GGA-PBE predicts that ordered Mg0.2Hg0.8S(11-20) surface (R3m) (8.4 Å thick film) has a specific surface energy of 0.2 J/m^2.

GGA-PBEsol predicts that MgLiBi(110) surface (F-43m) (6.9 Å thick film) (remark: doubtful: the reference from which the result counts may be unsound) has a specific surface energy of 0.5 J/m^2.

PET-OMat-S (machine-learned potential) predicts that YScPb(100) surface (I4/mmm) (6.7 Å thick film) has a specific surface energy of 1.0 J/m^2.

GGA-PBEsol gives pyrite-type nickel diphosphide(001) surface (8.1 Å thick film) a specific surface energy of 1.3 J/m^2.

DFT-LDA predicts that half-Heusler MgCuSn(110) surface (4.4 Å thick film) (remark: doubtful: it includes the strain energy of another functional's geometry) has a specific surface energy of 1.0 J/m^2.

r²SCAN gives ordered GaP0.4As0.6(100) surface (Imm2) (7.9 Å thick film) a specific surface energy of 0.8 J/m^2.

GGA-PBE gives a (100)-oriented surface of distrontium cuprate (Sr2CuO3) (Immm) (3.6 Å thick film) a specific surface energy of 0.8 J/m^2.

MACE-MPA-0 (machine-learned potential) predicts that LiBi2(010) surface (Cmcm) (7.6 Å thick film) has a specific surface energy of 0.4 J/m^2.

r2SCAN+rVV10 predicts that β-thorium tetrachloride(110) surface (17.9 Å thick film) (remark: doubtful: it includes the strain energy of another functional's geometry) has a specific surface energy of 0.4 J/m^2.

GGA-PBEsol gives the (111) surface of RhAl3 (Pm-3m) (4.4 Å film) a specific surface energy of 1.0 J/m^2.

PBE+D3(BJ) predicts that ordered InP0.5As0.5(110) surface (I-42d) (8.6 Å thick film) (remark: doubtful: it includes the strain energy of another functional's geometry) has a specific surface energy of 0.7 J/m^2.

r2SCAN+rVV10 predicts that Ru2PtNi2Al5(110) surface (P4/mmm) (6.4 Å thick film) (remark: doubtful: it includes the strain energy of another functional's geometry) has a specific surface energy of 2.1 J/m^2.

PET-OMat-S (machine-learned potential) predicts that NaAlGe(100) surface (P4/nmm) (4.2 Å thick film) has a specific surface energy of 0.5 J/m^2.

WC predicts that B1 cesium chloride(001) surface (3.5 Å thick film) (remark: doubtful: it includes the strain energy of another functional's geometry) has a specific surface energy of 0.1 J/m^2.

MEAM (force field) gives a (001)-oriented surface of titanium nitride (TiN) (16.8 Å thick film) a specific surface energy of 1.3 J/m^2.

GGA-PBE predicts that rock-salt scandium nitride(001) surface (Fm-3m) (11.2 Å thick film) (remark: doubtful: it includes the strain energy of another functional's geometry) has a specific surface energy of 1.2 J/m^2.